[ωB97M-V//PBE0-D3(BJ)] the gas-phase reaction SiF3(NHiPr) → SiF3 + NHiPr (remark: not checked against measurements): bond dissociation enthalpy, ΔH_298 = 478.9 kJ/mol, reaction Gibbs energy, Δ_rG, at T = 298 K and p = 1 bar = 425 kJ/mol, reaction Gibbs energy, Δ_rG, at T = 500 K and p = 1 bar = 386 kJ/mol, reaction Gibbs energy, Δ_rG, at T = 700 K and p = 1 bar = 347 kJ/mol
[ωB97M(2)//PBE0-D3(BJ)] gas-phase reaction Li(iPr-fmd) → Li + iPr-fmd, iPr-fmd: N,N'-diisopropylformamidinato (remark: not checked against measurements): bond dissociation enthalpy, ΔH_298 = 380.4 kJ/mol
[ωB97M(2)//PBE0-D3(BJ)] gas-phase reaction AlCl2(NHMe) → AlCl2 + NHMe (remark: not checked against measurements): bond dissociation enthalpy, ΔH_298 = 419.3 kJ/mol
[ωB97M(2)//PBE0-D3(BJ)] the gas-phase reaction AlMe2(iPr) → AlMe2 + iPr (remark: not checked against measurements): bond dissociation enthalpy, ΔH_298 = 307.5 kJ/mol
[CCSD(T)//PBE0-D3(BJ)] gas-phase reaction MnCp2 → MnCp + Cp (remark: not checked against measurements; a ground state's spin is unsure): bond dissociation enthalpy, ΔH_298 = 296.2 kJ/mol
[ωB97M-V//PBE0-D3(BJ)] gas-phase reaction GeH3(OiPr) → GeH2(OiPr) + H: bond dissociation enthalpy, ΔH_298 = 341.1 kJ/mol, reaction Gibbs energy, Δ_rG, at T = 298 K and p = 1 bar = 306 kJ/mol, reaction Gibbs energy, Δ_rG, at T = 500 K and p = 1 bar = 282 kJ/mol, reaction Gibbs energy, Δ_rG, at T = 700 K and p = 1 bar = 256 kJ/mol
[ωB97M-V//PBE0-D3(BJ)] gas-phase reaction Al(thd)3 → Al(thd)2 + thd, thd: 2,2,6,6-tetramethyl-3,5-heptanedionato (remark: not checked against measurements; the program warned about an electronic state): bond dissociation enthalpy, ΔH_298 = 503.2 kJ/mol, reaction Gibbs energy, Δ_rG, at T = 298 K and p = 1 bar = 432 kJ/mol, reaction Gibbs energy, Δ_rG, at T = 500 K and p = 1 bar = 381 kJ/mol, reaction Gibbs energy, Δ_rG, at T = 700 K and p = 1 bar = 330 kJ/mol
[ωB97M-V//PBE0-D3(BJ)] the gas-phase reaction MgCp2(NMe3) → MgCp2 + NMe3 (remark: not checked against measurements): bond dissociation enthalpy, ΔH_298 = 22.6 kJ/mol, reaction Gibbs energy, Δ_rG, at T = 298 K and p = 1 bar = -23 kJ/mol, reaction Gibbs energy, Δ_rG, at T = 500 K and p = 1 bar = -55 kJ/mol, reaction Gibbs energy, Δ_rG, at T = 700 K and p = 1 bar = -86 kJ/mol
[r2SCAN-D4//PBE0-D3(BJ)] gas-phase reaction PtCl2(cod) → PtCl2 + cod, cod: 1,5-cyclooctadiene (remark: not checked against measurements; spin-orbit coupling is treated only roughly): bond dissociation enthalpy, ΔH_298 = 308.6 kJ/mol
[CCSD(T)//PBE0-D3(BJ)] gas-phase reaction CrCp(CO)2(NO) → CrCp(CO)2 + NO (remark: not checked against measurements; a large T1 diagnostic): bond dissociation enthalpy, ΔH_298 = 308.2 kJ/mol
[r2SCAN-D4//PBE0-D3(BJ)] the gas-phase reaction HfCl(OMe)3 → HfCl(OMe)2 + OMe (remark: not checked against measurements): bond dissociation enthalpy, ΔH_298 = 469.7 kJ/mol
[CCSD(T)//PBE0-D3(BJ)] gas-phase reaction Hf(NCO)4 → Hf(NCO)3 + NCO (remark: not checked against measurements): bond dissociation enthalpy, ΔH_298 = 530.9 kJ/mol
[ωB97M-V//PBE0-D3(BJ)] gas-phase reaction ZrH4 → ZrH3 + H (remark: not checked against measurements): bond dissociation enthalpy, ΔH_298 = 304.5 kJ/mol, reaction Gibbs energy, Δ_rG, at T = 298 K and p = 1 bar = 267 kJ/mol, reaction Gibbs energy, Δ_rG, at T = 500 K and p = 1 bar = 241 kJ/mol, reaction Gibbs energy, Δ_rG, at T = 700 K and p = 1 bar = 214 kJ/mol
[ωB97M-V//PBE0-D3(BJ)] gas-phase reaction Rh(allyl)(chd) → Rh(chd) + allyl, chd: 1,3-cyclohexadiene (remark: not checked against measurements; unsure, as CCSD(T) disagrees; a structure keeps a stray imaginary mode): bond dissociation enthalpy, ΔH_298 = 335.7 kJ/mol, reaction Gibbs energy, Δ_rG, at T = 298 K and p = 1 bar = 276 kJ/mol, reaction Gibbs energy, Δ_rG, at T = 500 K and p = 1 bar = 234 kJ/mol, reaction Gibbs energy, Δ_rG, at T = 700 K and p = 1 bar = 193 kJ/mol
[PBE0-D3(BJ)] the gas-phase reaction HfCl4(CO) → HfCl4 + CO (remark: not checked against measurements): bond dissociation enthalpy, ΔH_298 = 25.7 kJ/mol, reaction entropy at a temperature of 298 K and a pressure of 1 bar = 130 J/(mol K)
[PBE0-D3(BJ)] gas-phase reaction SbEt3 → SbEt2 + Et: bond dissociation enthalpy, ΔH_298 = 226.9 kJ/mol, reaction entropy at a temperature of 298 K and a pressure of 1 bar = 196 J/(mol K)